Simulation summary

## zero-bias MIM junction of FE Hf₀.₅Zr₀.₅O₂(111) (Pca2_1) with Ru(0001) on both sides, N = 6 cation planes, ordered solid solution, hcp Ru coherently strained to the film, abrupt single-domain slab, P measured from cubic Fm-3m fluorite, one monolayer of Al in place of the top electrode's first plane, polarized toward the top interface
LDA on r²SCAN+rVV10 geometries results
remark: not checked against measurements
electric field across the film thickness (negative when opposing the polarisation): -2.3 MV/cm

## monolayer boron phosphide on a polar monolayer of α-In2Se3-type Ga2S3, 2×2 on √3×√3 cells, rotated by 30°, the polar layer strained to fit, the polar layer's dipole away from boron phosphide, which lies on its sixfold side
r²SCAN+rVV10 results
remark: not checked against measurements
interlayer cohesive energy: 14.03 meV/Å^2
perpendicular distance between facing atomic planes of neighbouring layers: 3.610 angstrom
electrostatic potential step ΔV (upper minus lower vacuum): -1.308 V
electron transfer from the polar layer to boron phosphide: -7.74 ×10¹² cm⁻²

## amorphous Ga-Zn oxide (Ga:Zn = 1:5), Zn atom (bonded to 4 O; to 3 O without the defect; 3.82 Å from the defect) at interstitial H (charge -1; as H on metal; nearest metals Zn at 1.6 Å, Zn at 1.8 Å, Zn at 3.0 Å, Zn at 3.0 Å and Zn at 3.2 Å)
HSE06 on r²SCAN geometries results
remark: such values missed their lab check; a learned potential made the glass; usually not the lowest form at this charge
⁶⁷Zn quadrupole coupling C_Q (eQV_zz/h): 17.2 MHz

## bare Rh(111), C atom (bonded to 3 H and C; one of 3 alike) of intact adsorbed dicobalt hexacarbonyl tert-butylacetylene, coverage 1.01 per nm²
PBEsol ΔSCF on r²SCAN+rVV10 geometries results
remark: not checked against measurements; partly dissociated, with a bond stretched by over 18%; at best metastable, as a reacted form is lower; a charge-transfer final state, so the main line may lie higher
core-level C 1s binding-energy shift (relative to C bonded to 3 H and C in gaseous CCTBA, after adding the adsorbate-free surface's work function): -1.18 eV

## reaction Ir(MeCp)(cod)* → Ir(cyclo[C(CH2)CHCHCHCH])(cod)* + H* on Ir(100), cod: 1,5-cyclooctadiene
optB88-vdW//rev-vdW-DF2 results
remark: this method puts whole depositions too far uphill; an adsorbate's ring lies on the surface, and has nearly left its metal
reaction energy E_rxn, non-interacting separate adsorbates: -3.28 eV

## amorphous In-Ga oxide (In:Ga = 3:1), In atom (bonded to 6 O; 2.93 Å from the defect) at interstitial H (charge -1; as a hydroxyl; nearest metals In at 2.3 Å, In at 2.4 Å, In at 2.7 Å, In at 2.9 Å and In at 2.9 Å)
r²SCAN results
remark: such values missed their lab check, which had only other elements; a learned potential made the glass; metals trap two of the electrons, and in HSE06 such forms are almost never as stable as charge +1
¹¹⁵In quadrupolar coupling constant C_Q: 231 MHz
asymmetry parameter of the nuclear quadrupole interaction: 0.83

## zinc-blende GaP, Alᵢ defect, [defect] = 1×10²⁰ cm⁻³, q = +1, ignoring scattering from mobile carriers
HSE06 (partly with r²SCAN force constants) + T-matrix and Boltzmann transport results
remark: the same calculation in r2SCAN missed its lab check on dopants that give free carriers; the defect's scattering is probably a little low
⟨τph-def⁻¹⟩ at 0.5 THz (IFC perturbation only): 0.018 ns⁻¹
⟨τph-def⁻¹⟩ at 1 THz (IFC perturbation only): 0.39 ns⁻¹
⟨τph-def⁻¹⟩ at 1.5 THz (IFC perturbation only): 4.9 ns⁻¹
⟨τph-def⁻¹⟩ at 2 THz (IFC perturbation only): 150 ns⁻¹
⟨τph-def⁻¹⟩ at 3 THz (IFC perturbation only): 95 ns⁻¹

## Si2Cl6 adsorbed on Ni/Si-terminated NiSi(111) precovered with 1.7 CH2CHCH2 per nm², 1.16 nm² cell
optB88-vdW//rev-vdW-DF2 results
remark: the same calculation in rev-vdW-DF2 missed its lab check on clean surfaces
adsorption energy ΔE_ads (exothermic negative): -0.84 eV
ΔE_ads relative to the clean surface (positive = weaker adsorption): -0.13 eV

## amorphous Si₃N₄ substrate covered with NH₂ at 4.3 per nm² and NH at 4.3 per nm², etch step (*N)3Si(NH2) + HF(g) → (*N)3SiF + NH3(g) (HF replacing NH2, with a neighbouring group of the surface as the proton's relay), scission of the 1.72 Å bond at the Si with starting Si-N bonds of 1.72, 1.75, 1.77 and 1.77 Å, in-plane cell area 1.16 nm²
RPBE//r²SCAN+rVV10 results
remark: not checked against measurements; one patch of a glass that a learned potential made; one site of one small amorphous model; the surface is metastable, as it has a lower form
energy change on adsorption of the intact reactant (negative if bound): -0.64 eV

## amorphous In2O3, O atom (bonded to 4 In at 2.13 to 2.28 Å) (the higher in coupling of 2 such), defect-free, quenched sample 7
HSE06 on r²SCAN geometries results
remark: such values missed their lab check; a learned potential made the glass
C_Q (e²qQ/h) of ¹⁷O: 1.38 MHz

## 2H-AlN, Si_{Al}-Ti_{Al} complex, charge +1, spin 1/2, about C1 symmetry, nucleus: Al with 4 N at 1.88 to 1.89 Å, 3.13 Å from the atom with the most spin
r²SCAN on HSE06 geometries results
aluminum-27 nuclear quadrupole coupling eQV_zz/h: -1.76 MHz
Voronoi spin population of the atom: 0.004 electrons

## SiH₃CH₃ surface species on a Mo₅Si₃(110) slab with silicon termination
detailed balance with unit sticking on rev-vdW-DF2 results
remark: this method missed its lab check on binding energies; some starts fell apart, so it may be short-lived
log10 of the thermal desorption rate constant k_des in s⁻¹ at 200 °C: 3.6
log10 of the thermal desorption rate constant k_des in s⁻¹ at 300 °C: 5.8
log10 of the thermal desorption rate constant k_des in s⁻¹ at 400 °C: 7.4